According to PBEsol on HSE06 geometries, the (Mg<sub>Hf</sub>–V<sub>O</sub>) defect complex in HZO [Pc] (polar orthorhombic phase, Hf and Zr in alternate (001) planes, charge -1, spin 1/2, on the O site with 2 Hf and 1 Zr at a mean 2.11 Å, about C1 symmetry, nucleus: Hf with 6 O at 2.01 to 2.23 Å, 3.58 Å from the atom with the most spin) (remark: the isotropic part lacks core polarization) has an isotropic component of the ¹⁷⁷Hf hyperfine tensor of 82.5 MHz and a dipolar ¹⁷⁷Hf hyperfine coupling constant T (A∥ = a<sub>iso</sub> + 2T) of 9.39 MHz. At the PBEsol on HSE06 geometries level, the (Hf<sub>Ga</sub>–O<sub>i</sub>) defect complex in monoclinic gallium(III) oxide (charge 0, spin 1/2, on the Ga site with 6 O at a mean 2.00 Å, about C1 symmetry, nucleus: Hf with 7 O at 2.04 to 2.22 Å, part of the defect, 2.08 Å from the atom with the most spin) (remark: this charge is never the stable one; the isotropic part lacks core polarization) shows an isotropic component of the ¹⁷⁷Hf hyperfine tensor of -21.3 MHz and a dipolar ¹⁷⁷Hf hyperfine coupling constant T (A∥ = a<sub>iso</sub> + 2T) of -0.59 MHz. At the r2SCAN on HSE06 geometries level, the (Hf<sub>La</sub>–V<sub>O</sub>) defect complex in hexagonal lanthana [P-3m1] (charge 0, spin 1/2, on the O site with 4 La at a mean 2.39 Å, about Cs symmetry, nucleus: Hf with 4 O at 2.04 to 2.19 Å, part of the defect, 3.49 Å from the atom with the most spin) (remark: hardly checked against measurements for such a metal; this charge is never the stable one; the isotropic part lacks core polarization) shows an isotropic component of the ¹⁷⁷Hf hyperfine tensor of -148 MHz and a dipolar ¹⁷⁷Hf hyperfine coupling constant T (A∥ = a<sub>iso</sub> + 2T) of 2.81 MHz. At the hybrid DFT (HSE06) level, Sr on Hf's site next to a vacancy of O in monoclinic HfO2 [P21/c] (charge +1, spin 1/2, on the O site with 3 Hf at a mean 2.08 Å, about C1 symmetry, nucleus: Hf with 7 O at 2.02 to 2.26 Å, 4.19 Å from the atom with the most spin) (remark: this charge is never the stable one; the isotropic part lacks core polarization) shows an isotropic component of the ¹⁷⁷Hf hyperfine tensor of 1.95 MHz and a dipolar ¹⁷⁷Hf hyperfine coupling constant T (A∥ = a<sub>iso</sub> + 2T) of 1.13 MHz. According to hybrid DFT (HSE06), the (Hf<sub>In</sub>–V<sub>In</sub>) defect complex in bixbyite indium(III) oxide [Ia-3] (charge -1, spin 1/2, on the In site with 6 O at a mean 2.18 Å and the In site with 6 O at a mean 2.19 Å, about C1 symmetry, nucleus: Hf with 6 O at 1.97 to 2.24 Å, part of the defect, 5.39 Å from the atom with the most spin) (remark: this charge is never the stable one; the isotropic part lacks core polarization) has an isotropic component of the ¹⁷⁷Hf hyperfine tensor of -0.03 MHz and a dipolar ¹⁷⁷Hf hyperfine coupling constant T (A∥ = a<sub>iso</sub> + 2T) of 0.02 MHz. According to hybrid DFT (HSE06), the (Ti<sub>Hf</sub>–V<sub>Hf</sub>) defect complex in zircon-type hafnium orthosilicate (charge -1, spin 1/2, about C1 symmetry, nucleus: Hf with 8 O at 1.97 to 2.36 Å, 2.36 Å from the atom with the most spin) (remark: this charge is never the stable one; the isotropic part lacks core polarization) has an isotropic component of the ¹⁷⁷Hf hyperfine tensor of -12.7 MHz and a dipolar ¹⁷⁷Hf hyperfine coupling constant T (A∥ = a<sub>iso</sub> + 2T) of -0.43 MHz. According to hybrid DFT (HSE06), Hf on Y's site next to Hf on Y's site in cubic Y2O3 [Ia-3] (charge -1, spin 1/2, on the Y site with 6 O at a mean 2.28 Å and the Y site with 6 O at a mean 2.28 Å, about C1 symmetry, nucleus: Hf with 6 O at 2.01 to 2.20 Å, part of the defect, 3.45 Å from the atom with the most spin) (remark: hardly checked against measurements for such a metal; the isotropic part lacks core polarization) has an isotropic component of the ¹⁷⁷Hf hyperfine tensor of 2.98 MHz and a dipolar ¹⁷⁷Hf hyperfine coupling constant T (A∥ = a<sub>iso</sub> + 2T) of 0.14 MHz.